Simulation summary

* *CH3CH2CH2CH → *CH3CH2CH2C + *H on Al3Ti(110) (Al-terminated): RPBE//rev-vdW-DF2 reaction barrier measured from the adsorbed reactant 0.62 eV
* ordinary In-O bond in the near-interface region of a-SiO2 on a-InGaZnO4, model 2, 0.4 Å into the amorphous SiO2 from interface 1, total charge 0, reaction: In-O + H2O → In-OH + H-O: RPBE (remark: one path at one site in one model; the bonds that change differ from those named; an end point may not be fully relaxed; the path dips below its end; not checked against measurements) reverse activation energy 0.09 eV
* substrate-free Hf0.5Zr0.5O2 film 6 cation layers thick, cut parallel to the (110) plane of the tetragonal P42/nmc crystal, orientation given in the axes of a 3.6 × 3.6 × 5.2 Å cell, Hf planes alternating with Zr planes, 3 H2O per surface, in-plane cell area 26 Å²: one-shot HSE06 on r2SCAN+rVV10 orbitals and geometries (remark: not checked against measurements) E_form from bulk monoclinic P21/c and free molecular H2O at 0 K 23.1 meV per cation, energy of the parent bulk crystal relative to the bulk monoclinic (P21/c) phase 125.9 meV per cation
* amorphous InGaZnO4, O atom (bonded to 2 In and 2 Zn; 2.95 Å from the defect) at interstitial H (charge +1; as a hydroxyl; nearest metals Ga at 2.4 Å, Zn at 2.5 Å, Zn at 2.7 Å, Zn at 2.8 Å and Ga at 3.0 Å): HSE06 on r2SCAN geometries (remark: such values missed their lab check; a learned potential made the glass) ¹⁷O NMR quadrupolar coupling parameter C_Q 3.43 MHz
* intermediate minimum on the potential energy surface for the gas-phase ligand exchange MoO2I2 + AlCl3 → MoO2ClI + AlCl2I, singlet state, old and new bonds both present: ωB97X-D3(BJ) length of the Mo–I bond that is cleaved in the reaction 2.74 Å, molybdenum-iodine bond order from Mayer analysis for the bond that the reaction breaks 0.78, length of the Al–Cl bond that is cleaved in the reaction 2.20 Å, aluminum-chlorine bond order from Mayer analysis for the bond that the reaction breaks 0.80, Mo–Cl distance (bond formed in the reaction) 2.64 Å, MBO(Mo–Cl) for the bond formed during the reaction 0.48
* zinc-blende-type ZnO alloyed with Mg at a cation fraction of 50%, relaxed lattice parameters and positions (zero stress), one Zn24Mg24O48 SQS, no configurational averaging: DFT-LDA (remark: not checked against measurements) relative energy with respect to the wurtzite phase 31.2 meV per formula unit
* the aqueous oxidation of the Si-H bond of SiH(SiH3)2-H (a cluster model of silicon) by HOCl, 3 further explicit waters, etchant at 1 mol/L, one-step oxidation: LC-ωPBE-D3(BJ)/SMD//B3LYP-D4 (remark: this method missed its lab check) G(reactant complex) − G(separated reactants) at 25 °C 28.8 kJ mol⁻¹, Gibbs energy of the transition state relative to the separated reactants (Si-O forms, H-O forms, Si-H breaks, O-Cl breaks and 2 H transfers, 25 °C) 173.2 kJ/mol, ΔG_PC relative to isolated reactants (T = 25 °C) -322.1 kJ mol⁻¹
* reaction CCHCHCHCC* + O* → CCHCCHCC* + OH* on the Ru(10-15) surface: optB88-vdW//rev-vdW-DF2 (remark: not checked against measurements) energy of reaction with all species adsorbed separately 1.02 eV
* gaseous HfF4(py), py: pyridine: PBE0-D3(BJ) total dipole moment 7.66 D, HOMO level -8.70 eV, calculated ΔE_HOMO-LUMO 6.55 eV, ZPVE 260.8 kJ mol⁻¹, standard molar entropy S°_m(298 K) 463 J/(mol K), ω of the strongest IR band (harmonic) 612 cm⁻¹
* amorphous indium-gallium oxide (1:1 In:Ga), O atom (bonded to 1 In and 2 Ga; 2.66 Å from the defect) at interstitial H (charge -1; as a hydroxyl; nearest metals Ga at 2.4 Å, In at 2.6 Å, Ga at 2.9 Å, Ga at 3.0 Å and Ga at 3.1 Å): HSE06 on r2SCAN geometries (remark: such values missed their lab check; a learned potential made the glass; metals trap two of the electrons, and in HSE06 such forms are almost never as stable as charge +1; includes a lasting rearrangement of the glass) ¹⁷O NMR quadrupolar coupling parameter C_Q 4.76 MHz
* amorphous InGaZnO_x (In/Ga/Zn molar ratio 2/1/1), Ga atom (bonded to 4 O at 1.79 to 1.89 Å), non-defective cell, melt-quench realization 5: LAK on r2SCAN geometries (remark: such values missed their lab check; a learned potential made the glass; the sign means little, as η is near 1) ⁷¹Ga NMR quadrupolar coupling parameter C_Q 13.7 MHz
* gas-phase dissociative ionization e⁻ + Sn(OH)(OiPr) → Sn(OiPr) + OH⁺ + 2 e⁻: ωB97M-V//ωB97X-D3(BJ) (remark: not checked against measurements) minimum energy thermochemically required for the reaction at 0 K 17.06 eV